Calculated properties

crystal; system; theory; remark; result
MoH2Cp2 adsorbed on Si-terminated tetragonal MoSi2(112) precovered with 4.8 CH3 per nm²; 1.65 nm² cell; rev-vdW-DF2; -; "longest Mo-C bond length within the adsorbate 2.34 Å; longest C-C bond length within the adsorbate 1.44 Å; Mo-H bond length within the adsorbate 1.69 Å"
MoH2Cp2 adsorbed on Mo(111); -; rev-vdW-DF2; "an adsorbate's ring lies on the surface, and has nearly left its metal; some starts fell apart, so it may be short-lived"; longest Mo-C bond length within the adsorbate 2.62 Å